{"formula": "NbSe2 (niobium diselenide)", "sg": "P63/mmc, No. 194", "xc": "r2SCAN+rVV10", "density of states within about 0.2 eV of the Fermi energy [states/eV per atom]": 0.885}